potassium aluminum telluride KAlTe$_{2}$ (#140), +2% biaxial strain in the (001) plane, other dimensions held by DFT-PBEsol → theoretical band-gap energy 1.67 eV
Mg2Hg6SeSTe6 (R3m) by DFT-PBEsol → ΔH$_{f}$ -0.32 eV atom⁻¹
potassium lanthanum tin oxide KLaSn$_{2}$O$_{6}$ (#123), +0.8% biaxial strain in the (001) plane by PET-OMat-S (machine-learned potential) → average volume per atom 14.0 Å3/atom
In$_{2}$PAs (#115), +1% biaxial strain in the (100) plane by GFN1-xTB (tight binding) → average volume per atom 27.5 Å3/atom
MgZr2O5 (Cmcm), at 5 GPa by MACE-MPA-0 (machine-learned potential) → average volume per atom 13.5 Å3/atom
CrMoO6 (P4/mmm) by DFT-PBEsol → ρ$_{calc}$ 4.006 g/cm³, average nearest-neighbor distance ⟨d$_{NN}$⟩ 1.827 Å, lattice parameter along the a axis 3.709 Å, unit-cell edge length c 7.352 Å, mean Cr-site bond distance (CN = 6) 1.830 Å
RuB$_{4}$ (ruthenium tetraboride) (#58), -2.4% uniaxial strain along [100] by DFT-PBE → distance from B to its farthest first-shell neighbor 2.226 Å, mean transverse strain ε$_{trans}$ 0.794 %
ZrCl$_{3}$ (zirconium trichloride) (#193), +0.8% biaxial strain in the (0001) plane by r²SCAN+D3(BJ) (remark: doubtful: the k-points may have missed a band edge, or a crossing of bands) → near-Fermi-level density of states (DOS, window half-width ≈ 0.2 eV) 0.061 states/eV per atom